β-Si3N4(0001) surface terminated with 6.0 NH2 and 6.0 NH per nm², band of the C-H stretch of CH3 bonded to N (the lower in wavenumber of 2 such; 2 modes per cell) at the reacting site after the step N-H* + SiMe3(NMe2) → N-SiMe2(NMe2)* + CH4, 1.5 nm² cell by rev-vdW-DF2 (remark: the product may have lower forms) => mean length of the stretching bonds 1.112 Å
a-SiO2 (4.1 OH/nm²), band of the symmetric Si-C stretch of CH3 bonded to Si (mixed with the motion of the slab's own bonds; one mode per cell) at the reacting site after the step O-H* + SiMe3(NMe2) → O-SiMe2(NMe2)* + CH4, 1.5 nm² cell by r2SCAN+rVV10 (remark: one small patch, and a learned potential made the glass; the product may have lower forms) => mean length of the stretching bonds 1.852 Å
Si(111), with one H on each top Si atom, band of the Si-H stretch of SiH bonded to three Si (5 modes per cell) at the reacting site before the step Si-H* + SiMe3(NMe2) → Si-SiMe3* + HNMe2, 1.2 nm² cell by r2SCAN+rVV10 => mean length of the stretching bonds 1.495 Å, Cartesian force constant between the bond's two atoms (along the bond) 15.9 eV/Å²
bare AlN(10-10), band of the symmetric Si-C stretch of CH3 bonded to Si (mixed with the skeletal bend at Al bonded to four N; one mode per cell) at the reacting site after the step SiMe3(NMe2) → SiMe3* + NMe2*, 0.9 nm² cell by r2SCAN+rVV10 (remark: the product may have lower forms) => mean length of the stretching bonds 1.867 Å, Cartesian force constant between the bond's two atoms (along the bond) 14.6 eV/Å², share of the named motion in the band 42 %
hydroxylated α-Al2O3(0001) with a bridging OH density of 15.3 nm⁻², band of the C-C stretch of CH bonded to two C and Hf (mixed with the C-C stretch of CH bonded to two C; bend of CH bonded to two C and Hf; the 3rd highest in wavenumber of 4 such; one mode per cell) at the reacting site after the step O-H* + Hf(MeCp)2Me(OMe) → O-Hf(MeCp)2(OMe)* + CH4, 1.4 nm² cell by rev-vdW-DF2 (remark: the product may have lower forms) => mean length of the stretching bonds 1.453 Å
hydroxylated m-HfO2(-111) surface (OH coverage: 2.3 nm⁻² terminal, 2.3 nm⁻² bridging), band of the Hf-Cl stretch of Cl bonded to two Hf (one mode per cell) at the reacting site after the step O-H* + O-HfCl3* → (O)2HfCl2* + HCl (earlier: HfCl4 binds at O-H and loses Cl as HCl), 1.3 nm² cell by r2SCAN+rVV10 (remark: the product may have lower forms) => mean length of the stretching bonds 2.385 Å, Cartesian force constant between the bond's two atoms (along the bond) 11.8 eV/Å², share of the named motion in the band 79 %